Calculated properties

Calculations on initially unpassivated molybdenum (100) surface with fluorine adsorbed to an areal density of 30.3 atoms/nm² (0.79 nm² supercell) with RPBE//r²SCAN+rVV10 (remark: a rebuilt layer, which a real surface needn't reach; its electronic state is in doubt; r2SCAN+rVV10 missed its lab check on level shifts; r2SCAN+rVV10's magnetism here may be an artefact) yield a work function of 6.08 eV and a change in work function from the unmodified surface of 2.17 eV.

With r²SCAN+rVV10, we obtain for the reaction [C6H6N]* + Ru(tmm)(CO)3 → [C6H6N]Ru(tmm)(CO)2* + CO (Ru(tmm)(CO)3 = tricarbonyl(trimethylenemethane)ruthenium) at a full inhibitor layer of aniline (bound by aniline → C6H6N* + H*; 1.4 per nm²) on dried amorphous SiO2 surface exposing strained Si sites (free OH density 1.4 nm⁻²) (surface cell area 1.45 nm²) (remark: an unconfirmed saddle; one patch of a glass that a learned potential made; the slab has a lower form) a reacting Ru-N distance at the transition state of 2.94 Å and a reacting Ru-C distance at the transition state of 2.80 Å.

With RPBE//rev-vdW-DF2, we obtain for the reaction H2* → 2 H* on Si-terminated TaSi2(10-12) (remark: DFT didn't follow the whole path) an activation barrier from the adsorbed reactant of 0.70 eV and an energy of the transition state relative to the gas-phase reactant of 0.71 eV.

With r²SCAN + T-matrix and Boltzmann transport, we obtain for Er on C's site in 4H-SiC (4H polytype, quasi-cubic (k) C site, charge +2, 1 unpaired electron, Er relaxed off the site, no free-carrier scattering, 1e20 defects/cm³, averaged over directions) (remark: this method missed its lab check on dopants that give free carriers; leaves out scattering by the defect's spin or reorientation) a lattice thermal conductivity at 300 K (with only the defect's mass change) of 138 W/(m K).